Simulation summary

trigonal Cd₆S₂SeTe₃ in P3m1, #156, +2% uniaxial strain parallel to [0001] / DFT-PBEsol / volume 30.1 Å³ per atom
triclinic As₄TeO₇ in P1̄, #2 / rev-vdW-DF2 / volume 17.6 Å³ per atom
SrZn2Ga2 in P4/nmm / MACE-MPA-0 (machine-learned potential) / volume 20.9 Å³ per atom
Ti3Br2Cl4 in P3m1 / rev-vdW-DF2 / volume 20.7 Å³ per atom